Computed values

| Crystal | Space group | Method | Remark | Bulk elastic modulus [GPa] |
|---|---|---|---|---|
| La2LuScO6 | P-6m2 | PBEsol | - | 143 |
| Al2Mn3B2 | Cmmm | PET-OMat-S (machine-learned potential) | - | 149 |
| HfAuN | Pmmn | PET-OMat-S (machine-learned potential) | doubtful | 126 |
| ordered BiSbS1.5Te1.5 | Pm | PET-OMat-S+D3(BJ) (machine-learned potential) | - | 31 |
| ZnInLaSe3 | P2_1/m | r2SCAN | - | 23 |
| Sn3La6O2 | I4/mmm | SevenNet-0 (machine-learned potential) | - | 56 |
| AgW3 | Immm | PET-OMat-S (machine-learned potential) | - | 231 |
| Co3Fe4 | I4/mmm | MACE-MPA-0 (machine-learned potential) | - | 211 |
| ordered Zn0.5Hg0.5GePAs | P1 | r2SCAN | - | 73 |
| Sc5As4S | I4/m | PET-OMat-S (machine-learned potential) | - | 87 |
| ScAuGa | P63/mmc | PET-OMat-S (machine-learned potential) | - | 100 |
| MoZrN2 | P31m | PBEsol | - | 283 |
| SnZr2Mg | I4/mmm | PBEsol | - | 95 |
| Ni5Pt2Fe3 | P4/mmm | r2SCAN | - | 208 |
| LaBa4O5 | I4 | PBEsol | - | 77 |
| MgCaO4 | P2_1/c | SevenNet-l3i5 (machine-learned potential) | - | 91 |